Relaxed structures from a DFT study of SiH2Cl2 adsorbed on bare Au(111)

They can include metastable forms and reference structures, such as a clean host or a free molecule. Learned potentials proposed many of the starting structures, and made any amorphous part.

A slab (Au64Cl2H2Si), relaxed in r2SCAN+rVV10 with the first 32 atoms held:
69
Lattice="11.5975 0 0 -5.7987 10.0437 0 0 0 28" pbc="T T F"
Au 0 1.674 5
Au 2.899 1.674 5
Au 5.799 1.674 5
Au 8.698 1.674 5
Au -1.45 4.185 5
Au 1.45 4.185 5
Au 4.349 4.185 5
Au 7.248 4.185 5
Au -2.899 6.696 5
Au 0 6.696 5
Au 2.899 6.696 5
Au 5.799 6.696 5
Au -4.349 9.207 5
Au -1.45 9.207 5
Au 1.45 9.207 5
Au 4.349 9.207 5
Au 1.45 0.837 7.367
Au 4.349 0.837 7.367
Au 7.248 0.837 7.367
Au 10.148 0.837 7.367
Au 0 3.348 7.367
Au 2.899 3.348 7.367
Au 5.799 3.348 7.367
Au 8.698 3.348 7.367
Au -1.45 5.859 7.367
Au 1.45 5.859 7.367
Au 4.349 5.859 7.367
Au 7.248 5.859 7.367
Au -2.899 8.37 7.367
Au 0 8.37 7.367
Au 2.899 8.37 7.367
Au 5.799 8.37 7.367
Au 2.841 0.034 9.716
Au 5.74 0.034 9.718
Au 8.642 0.033 9.716
Au 11.541 0.031 9.716
Au 1.393 2.542 9.717
Au 4.292 2.544 9.718
Au 7.19 2.545 9.718
Au 10.09 2.543 9.719
Au -0.057 5.055 9.723
Au 2.844 5.056 9.717
Au 5.74 5.056 9.716
Au 8.638 5.056 9.718
Au -1.509 7.568 9.718
Au 1.394 7.567 9.719
Au 4.294 7.567 9.716
Au 7.189 7.567 9.717
Au -0.082 1.716 12.099
Au 2.818 1.719 12.106
Au 5.713 1.723 12.107
Au 8.611 1.72 12.1
Au -1.542 4.234 12.091
Au 1.377 4.227 12.097
Au 4.27 4.234 12.106
Au 7.159 4.233 12.104
Au -2.99 6.749 12.103
Au 2.822 6.746 12.1
Au 5.715 6.745 12.107
Au -0.089 6.751 12.09
Au -4.434 9.255 12.107
Au -1.536 9.261 12.104
Au 1.367 9.26 12.101
Au 4.265 9.255 12.105
H 1.321 4.308 14.608
Cl -1.441 3.95 15.341
Cl 0.21 6.862 15.341
Si 0.378 4.843 15.621
H 0.801 4.602 17.01

A slab (Au64Cl2H2Si), relaxed in r2SCAN+rVV10 with the first 32 atoms held:
69
Lattice="11.5975 0 0 -5.7987 10.0437 0 0 0 28" pbc="T T F"
Au 0 1.674 5
Au 2.899 1.674 5
Au 5.799 1.674 5
Au 8.698 1.674 5
Au -1.45 4.185 5
Au 1.45 4.185 5
Au 4.349 4.185 5
Au 7.248 4.185 5
Au -2.899 6.696 5
Au 0 6.696 5
Au 2.899 6.696 5
Au 5.799 6.696 5
Au -4.349 9.207 5
Au -1.45 9.207 5
Au 1.45 9.207 5
Au 4.349 9.207 5
Au 1.45 0.837 7.367
Au 4.349 0.837 7.367
Au 7.248 0.837 7.367
Au 10.148 0.837 7.367
Au 0 3.348 7.367
Au 2.899 3.348 7.367
Au 5.799 3.348 7.367
Au 8.698 3.348 7.367
Au -1.45 5.859 7.367
Au 1.45 5.859 7.367
Au 4.349 5.859 7.367
Au 7.248 5.859 7.367
Au -2.899 8.37 7.367
Au 0 8.37 7.367
Au 2.899 8.37 7.367
Au 5.799 8.37 7.367
Au 2.841 0.031 9.715
Au 5.74 0.034 9.716
Au 8.642 0.034 9.716
Au 11.541 0.031 9.716
Au 1.392 2.542 9.719
Au 4.292 2.543 9.717
Au 7.191 2.544 9.719
Au 10.09 2.543 9.716
Au -0.059 5.056 9.722
Au 2.842 5.055 9.721
Au 5.742 5.055 9.716
Au 8.639 5.055 9.715
Au -1.509 7.567 9.717
Au 1.392 7.566 9.722
Au 4.294 7.566 9.716
Au 7.191 7.566 9.716
Au -0.087 1.716 12.099
Au 2.818 1.717 12.101
Au 5.715 1.722 12.106
Au 8.613 1.721 12.104
Au -1.543 4.228 12.098
Au 1.366 4.226 12.091
Au 4.272 4.229 12.102
Au 7.163 4.232 12.106
Au -2.99 6.743 12.104
Au -0.098 6.749 12.098
Au 2.827 6.747 12.097
Au 5.719 6.743 12.105
Au -4.433 9.254 12.105
Au -1.536 9.259 12.104
Au 1.366 9.261 12.097
Au 4.267 9.256 12.103
H 0.09 6.753 14.625
H 2.546 6.736 14.747
Cl 1.271 4.207 15.283
Si 1.283 6.258 15.354
Cl 1.188 6.873 17.294

A slab (Au64Cl2H2Si), relaxed in rev-vdW-DF2 with the first 32 atoms held:
69
Lattice="11.688 0 0 -5.844 10.1221 0 0 0 28.2184" pbc="T T F"
Au 0 1.687 5.039
Au 2.922 1.687 5.039
Au 5.844 1.687 5.039
Au 8.766 1.687 5.039
Au -1.461 4.218 5.039
Au 1.461 4.218 5.039
Au 4.383 4.218 5.039
Au 7.305 4.218 5.039
Au -2.922 6.748 5.039
Au 0 6.748 5.039
Au 2.922 6.748 5.039
Au 5.844 6.748 5.039
Au -4.383 9.279 5.039
Au -1.461 9.279 5.039
Au 1.461 9.279 5.039
Au 4.383 9.279 5.039
Au 1.461 0.844 7.425
Au 4.383 0.844 7.425
Au 7.304 0.844 7.425
Au 10.227 0.844 7.425
Au 0 3.374 7.425
Au 2.922 3.374 7.425
Au 5.844 3.374 7.425
Au 8.766 3.374 7.425
Au -1.461 5.905 7.425
Au 1.461 5.905 7.425
Au 4.383 5.905 7.425
Au 7.304 5.905 7.425
Au -2.922 8.435 7.425
Au 0 8.435 7.425
Au 2.922 8.435 7.425
Au 5.844 8.435 7.425
Au 2.864 0.033 9.792
Au 5.787 0.034 9.794
Au 8.711 0.032 9.791
Au 11.632 0.031 9.792
Au 1.405 2.562 9.793
Au 4.326 2.563 9.794
Au 7.247 2.563 9.794
Au 10.17 2.562 9.794
Au -0.056 5.093 9.799
Au 2.867 5.094 9.793
Au 5.787 5.095 9.792
Au 8.707 5.095 9.794
Au -1.519 7.626 9.794
Au 1.405 7.625 9.794
Au 4.329 7.625 9.792
Au 7.247 7.625 9.792
Au -0.081 1.73 12.192
Au 2.842 1.732 12.198
Au 5.761 1.735 12.199
Au 8.682 1.732 12.192
Au -1.55 4.265 12.187
Au 1.388 4.26 12.194
Au 4.305 4.265 12.198
Au 7.218 4.265 12.195
Au -3.009 6.799 12.195
Au -0.085 6.802 12.186
Au 2.845 6.797 12.191
Au 5.762 6.796 12.199
Au -4.465 9.326 12.199
Au -1.545 9.331 12.195
Au 1.38 9.33 12.192
Au 4.302 9.326 12.197
H 1.264 4.347 14.77
Cl -1.502 3.986 15.545
Cl 0.165 6.912 15.542
Si 0.336 4.877 15.811
H 0.778 4.627 17.202

A slab (Au64Cl2H2Si), relaxed in vdW-DF2 with the first 32 atoms held:
69
Lattice="12.3119 0 0 -6.1559 10.6624 0 0 0 29.7248" pbc="T T F"
Au 0 1.777 5.308
Au 3.078 1.777 5.308
Au 6.156 1.777 5.308
Au 9.234 1.777 5.308
Au -1.539 4.443 5.308
Au 1.539 4.443 5.308
Au 4.617 4.443 5.308
Au 7.694 4.443 5.308
Au -3.078 7.109 5.308
Au 0 7.109 5.308
Au 3.078 7.109 5.308
Au 6.156 7.109 5.308
Au -4.617 9.774 5.308
Au -1.539 9.774 5.308
Au 1.539 9.774 5.308
Au 4.617 9.774 5.308
Au 1.539 0.889 7.821
Au 4.617 0.889 7.821
Au 7.694 0.889 7.821
Au 10.773 0.889 7.821
Au 0 3.554 7.821
Au 3.078 3.554 7.821
Au 6.156 3.554 7.821
Au 9.234 3.554 7.821
Au -1.539 6.22 7.821
Au 1.539 6.22 7.821
Au 4.617 6.22 7.821
Au 7.694 6.22 7.821
Au -3.078 8.886 7.821
Au 0 8.886 7.821
Au 3.078 8.886 7.821
Au 6.156 8.886 7.821
Au 3.015 0.037 10.312
Au 6.093 0.037 10.313
Au 9.175 0.033 10.31
Au 12.252 0.031 10.313
Au 1.481 2.695 10.308
Au 4.555 2.701 10.314
Au 7.631 2.7 10.313
Au 10.712 2.694 10.31
Au -0.058 5.364 10.312
Au 3.024 5.367 10.308
Au 6.092 5.367 10.312
Au 9.165 5.369 10.309
Au -1.606 8.037 10.309
Au 1.483 8.035 10.311
Au 4.56 8.033 10.313
Au 7.629 8.035 10.311
Au -1.643 4.495 12.827
Au 1.46 4.487 12.846
Au -0.098 7.171 12.828
Au -0.091 1.826 12.861
Au 2.985 1.828 12.876
Au 6.057 1.833 12.871
Au 9.135 1.827 12.859
Au 4.526 4.498 12.876
Au 7.591 4.497 12.866
Au -3.182 7.167 12.862
Au 2.989 7.161 12.862
Au 6.061 7.164 12.875
Au -4.713 9.827 12.876
Au -1.639 9.836 12.866
Au 1.445 9.833 12.86
Au 4.523 9.828 12.87
H 1.176 4.646 15.834
Cl -1.647 4.274 16.39
Cl 0.015 7.246 16.393
Si 0.176 5.205 16.759
H 0.512 5.015 18.176
